DFT results

| formula | symmetry | system | functional | a-axis length [Å] | unit-cell parameter b [Å] | cell parameter along the c axis [Å] | D_calc [g/cm^3] | mean nearest-neighbour (NN) spacing [Å] | shortest bond length from Sn to its first coordination sphere [Å] |
|---|---|---|---|---|---|---|---|---|---|
| monoclinic Ag4PdNiSn2 | Pm | (001)-plane biaxial strain: -2% | PBEsol | 4.940 | 4.492 | 5.940 | 10.51 | 2.763 | 2.727 |